the gas-phase reaction TeMe(vinyl) → TeMe + vinyl was studied in ωB97M-V//PBE0-D3(BJ) (remark: not checked against measurements; spin-orbit coupling is treated only roughly), where its bond dissociation enthalpy at 298 K equals 254.4 kJ/mol, its Gibbs energy of reaction at 298 K and 1 bar equals 205 kJ/mol, its Gibbs energy of reaction at 500 K and 1 bar equals 172 kJ/mol and its Gibbs energy of reaction at 700 K and 1 bar equals 138 kJ/mol.
Within PBE0-D3(BJ)//ωB97X-D3(BJ), gaseous AlH(nBu) (name: butylhydridoaluminium) (remark: not checked against measurements) is found to have a vertical ionization energy of 7.01 eV, a vertical electron affinity of 0.44 eV, an adiabatic electron affinity of 0.85 eV and an anion vertical detachment energy of 1.13 eV.
Within transition-state theory on ωB97M-V//r2SCAN+rVV10, tetrakis(dimethylamido)hafnium adsorbed on a full inhibitor layer of bis(dimethylamino)dimethylsilane (bound by SiMe2(NMe2)2 + H* → SiC4H12N* + C2H7N; 2.1 per nm²) on amorphous SiO2 with 4.1 OH per nm² (1.45 nm² cell) (remark: not checked against measurements; one patch of a glass that a learned potential made; the slab has a lower form; with estimated vibrations) is found to have a log10 of the rate constant of molecular desorption in s⁻¹ (150 °C) of 10.3 and a log10 of the rate constant of molecular desorption in s⁻¹ (250 °C) of 12.0.
Within transition-state theory on rev-vdW-DF2//r2SCAN+rVV10, the reaction [C4H7O2]* + Ru(tmm)(CO)3 → [C4H7O2]Ru(tmm)(CO)2* + CO (Ru(tmm)(CO)3 = tricarbonyl(trimethylenemethane)ruthenium) at a full inhibitor layer of butanoic acid (bound by nPrCOOH + NH2* → C4H7O2* + NH3; 4.3 per nm²) on amorphous Si3N4 with 4.3 NH2 and 4.3 NH per nm² (1.16 nm² cell, gas at 10 Pa) (remark: not checked against measurements; its edge-sharing tetrahedra may be unusually reactive; one patch of a glass that a learned potential made; the slab has a lower form; with estimated vibrations) is found to have a log10 of the net rate per site in s⁻¹, ignoring competing reactions (150 °C) of -23.4, a log10 of the net rate per site in s⁻¹, ignoring competing reactions (250 °C) of -19.0 and a log10 of the net rate per site in s⁻¹, ignoring competing reactions (350 °C) of -16.0.
Within rev-vdW-DF2, SiICH2CHCH2 on a NiSi(010) surface terminated by both Ni and Si atoms (indexed with b < a < c) is found to have a shortest bond from adsorbate C to surface Si of 1.95 Å, a shortest bond from adsorbate Si to surface Ni of 2.29 Å, a shortest bond from adsorbate Si to surface Si of 2.38 Å, a shortest bond from adsorbate I to surface Si of 2.88 Å, a longest C-C bond length within the adsorbate of 1.55 Å and a C-Si bond length within the adsorbate of 1.93 Å.
Within r²SCAN, 3C-SiC (F-43m) containing 1.5×10²¹ cm⁻³ of substitutional Te_C (3.12% of the C sublattice) (without spin-orbit coupling, periodic arrangement of neutral dopant atoms, undoped bulk r2SCAN cell dimensions) (remark: the same calculation in HSE06 missed its lab check) is found to have a calculated change in the band gap (undoped host with as many electrons in jellium) of -0.027 eV, an optical effective mass (undoped host with as many electrons in jellium) of 0.411 m_e and a unscreened plasma energy (undoped host with as many electrons in jellium) of 3.18 eV.
Within r²SCAN, the 180° DW parallel to (10-10) in R3c LiNbO3 (X wall, +2% biaxial strain perpendicular to the polar axis) (remark: not checked against measurements) is found to have a wall energy of 189.8 mJ/m², a barrier for the whole wall to move one step of 19.2 mJ/m² and a change in polarization across the wall of 160.5 μC/cm².
Within rev-vdW-DF2, cyclo[CH2CH2CH2CH2CH] adsorbed on Ni-terminated δ-Ni2Si(100) (axes b < a < c) is found to have a net Bader charge on the adsorbate of -0.06 e, a work function change on adsorption (one adsorbate per 1.05 nm²) of -0.91 eV and a highest harmonic wavenumber of the adsorbate of 3032 cm-1.
Within r2SCAN+rVV10, the reaction Si3H8(g) + H* → Si2H5* + SiH4(g) (exchange with a surface group; the molecule's Si atom gives one of its own H atoms to the leaving group, and takes the surface's) at a surface Si atom on H-covered Si(111) (1.15 nm² cell) (remark: the saddle covers only part of the step; so low a frequency is only rough) is found to have a lower bound on the transition state's imaginary frequency of 82 cm-1.
gaseous MoH2Cl3 (name: trichlorodihydridomolybdenum) was studied in ωB97M-V//ωB97X-D3(BJ), where its change in the cation's energy on relaxing from the neutral's geometry (the cation is rearranged) equals -0.75 eV.
Within optB88-vdW//rev-vdW-DF2, Si2(ads) on Mo3Si(110) with Si termination (remark: the same calculation in rev-vdW-DF2 missed its lab check) is found to have a formation energy (against SiH4(g) and H2(g)) of -0.75 eV.
Within PBEsol + Landauer transport, Ti at the Σ9 (221)[1-10] symmetric tilt grain boundary in fcc Rh (substituting for Rh, 4.62 solute atoms per nm²) (remark: the same calculation in r2SCAN missed its lab check on pure metals' clean boundaries; may not be converged) is found to have a specific resistance added to the clean boundary's of 0.229 fΩ m², a specific resistance of 0.636 fΩ m², a mean electron reflection probability of 58.8 % and a Landauer conductance per area of 0.9249 ×10¹⁵ S/m².
The reaction Si-N + NH3 → Si-NH2 + H-N of one molecule with one Si-N bond in a-Si4O5N2 (one representative bond, d(Si–N) = 1.71 Å, forming ∠Si–N–Si = 113° and 129°, attacked Si bound to 4 N, leaving N to 3 Si) was studied in r2SCAN+rVV10 (remark: this method missed its lab check on reaction energies; a learned potential made the glass; other bonds change too; the attacked bond doesn't fully break), where its reaction energy (from the free gas and the empty glass, negative if favourable) equals 2.05 eV.
Within ωB97M-V//ωB97X-D3(BJ), gaseous SnH(PH3) (name: hydrido(phosphine)tin) (remark: not checked against measurements; a ground state's spin is unsure) is found to have an adiabatic electron affinity (the anion is in loosely held pieces) of 0.74 eV.
Within r2SCAN with HSE06 band edges, interstitial As in alpha-Al2O3 [R-3c] (in the growth that favours it most, with chemical potentials relative to the elements of 0 eV for As) (remark: a lower state may be missing; the guest may have taken a host atom's site; an unsure finite-size correction; not checked against measurements) is found to have a formation energy with Fermi level at valence band top (charge +5) of -6.03 eV.
An F atom (bonded to Mo, and to 2 Mo of the surface; one of 2 alike) of intact adsorbed MoF6 on p(2×1)-O/Mo(110) (0.5 ML, threefold hollow) (adsorption density 0.89 nm⁻²) was studied in r2SCAN on r2SCAN+rVV10 geometries (remark: partly dissociated, with a bond stretched by over 18%; at best metastable, as a reacted form is lower; a bond of the surface opens), where its Bader charge of F (ground state) equals -0.74 e, its Bader charge of F (with the core hole, counting its charge) equals -0.07 e, its adsorbate's gain of Bader electrons with the core hole (which overstates the charge transfer) equals 0.48 and its range of the initial-state F 1s shifts over the like atoms (highest less lowest) equals 0.26 eV.